Computed values

At the r²SCAN level, NbGa$_5$La$_3$O$_{14}$ in #5 shows a cell volume per atom of 13.2 A^3/atom.
At the r2SCAN+U level, WMoO6 in P21/c shows a cell volume per atom of 14.0 A^3/atom.